Simulation summary

At the ωB97M-V without VV10//ωB97X-D3(BJ) level, gaseous FeCpEt(CO) (name: carbonyl(cyclopentadienyl)(ethyl)iron) (remark: not checked against measurements; a ground state's spin is unsure) shows an orientationally averaged static electronic polarizability of 17.3 Å^3.